{"formula": "amorphous HfO2 with 6.7 OH per nm²", "case": "tetrakis(dimethylamido)hafnium adsorbed on a full inhibitor layer of aniline (bound by aniline + OH* → C6H6N* + H2O; 4.2 per nm²), 1.19 nm² cell", "xc": "transition-state theory on rev-vdW-DF2//r2SCAN+rVV10", "remark": "not checked against measurements; one patch of a glass that a learned potential made; with estimated vibrations", "common logarithm of k_des in s⁻¹ for the molecularly adsorbed species leaving intact at 150 °C": 12.9}
{"formula": "methylated amorphous SiO2 (a model of SiOCH), with 2.8 Si-CH3 and 1.4 OH per nm²", "case": "triethylaluminium adsorbed on a full inhibitor layer of (dimethylamino)trimethylsilane (bound by SiMe3(NMe2) + H* → SiC3H9* + C2H7N; 0.7 per nm²), 1.45 nm² cell", "xc": "transition-state theory on rev-vdW-DF2//r2SCAN+rVV10", "remark": "not checked against measurements; one patch of a glass that a learned potential made; the slab may have a lower form; with estimated vibrations", "common logarithm of k_des in s⁻¹ for the molecularly adsorbed species leaving intact at 150 °C": 12.1}